Calculated properties

KRhS₂ (P3̄m1, #164) / rev-vdW-DF2 / volume 20.2 Å³/atom
ZrMoSe₃Te (P3m1, #156), ε_biax = -0.5% in the (0001) plane / rVV10 / volume 24.5 Å³/atom
EuNiZnAl₂ (Fmm2, #42) / DFT-PBEsol / volume 17.8 Å³/atom
BaZn2MgSi2O8 (P-3) / rigid-ion Morse (force field) / volume 11.8 Å³/atom